| compound | space group | functional | remark | hole mass (harmonic mean over directions) [m_e] |
|---|---|---|---|---|
| RbBiS2 | R-3m | DFT (PBE) | doubtful | 0.920 |